Calculations on CsNiO2 (Pbca) with r2SCAN+U yield an E_form of -1.16 eV/atom.
Calculations on barium chromate(V) (C2/c) with r2SCAN+U yield an E_form of -2.69 eV/atom.
With r2SCAN+rVV10, we obtain for MgBiSb2 (P21/m) an E_form of -0.07 eV/atom.
Calculations on ZnSb2O4 (P42/mbc) with r²SCAN yield an E_form of -1.48 eV/atom.
Calculations on Sr2IrTeO6 (C2/m) with r²SCAN yield an E_form of -1.83 eV/atom.
Calculations on Tl4BaSe7 (Pmn21) with r2SCAN+rVV10 yield an E_form of -0.59 eV/atom.
Calculations on YPdSi2 (Cmcm) with r2SCAN+rVV10 yield an E_form of -0.87 eV/atom.
Calculations on Cu2SiTe2Se (Cmc21) with r²SCAN yield an E_form of -0.16 eV/atom.
Calculations on Cu4CdSn (P63mc) with r²SCAN yield an E_form of 0.04 eV/atom.
With r²SCAN, we obtain for PoTe3O12 (R-3) an E_form of -0.81 eV/atom.
With r2SCAN+U, we obtain for BiCu2O4 (I-4) an E_form of -0.95 eV/atom.
Calculations on KCaVO4 (P-1) with HSE yield an E_form of -2.67 eV/atom.
With r2SCAN+rVV10, we obtain for MoAsSe2 (P3) an E_form of -0.53 eV/atom.
With r2SCAN+rVV10, we obtain for Cu5Sc3Se7 (P3) an E_form of -1.03 eV/atom.
With r²SCAN, we obtain for BaLaCu2O6 (Fm-3m) an E_form of -1.86 eV/atom.
With r²SCAN, we obtain for Sr3Cd3Sb4 (I-43d) an E_form of -0.72 eV/atom.
Calculations on Lu3MgCu4Sn4 (P-43m) with r²SCAN yield an E_form of -0.49 eV/atom.
With r2SCAN+rVV10, we obtain for K2MnV2O7 (P-421m) an E_form of -2.49 eV/atom.
With r2SCAN+D4, we obtain for Ge19S22 (Amm2) an E_form of -0.29 eV/atom.
With r2SCAN+rVV10, we obtain for Fe2RuS6 (P-3) an E_form of -0.61 eV/atom.
Calculations on ZrTi3O8 (P2/c) with HSE yield an E_form of -3.29 eV/atom.
With r²SCAN, we obtain for FeCo4Al (C2/m) an E_form of -0.21 eV/atom.
Calculations on indium monosulfide (P63/mmc) with r2SCAN+rVV10 yield an E_form of -0.69 eV/atom. Measurements on InS (Pnnm) find a formation enthalpy of -138.1 kJ/mol, or -0.7157 eV/atom (298.15 K).
With optB86b-vdW, we obtain for BiTe2 (P-3m1) an E_form of -0.09 eV/atom.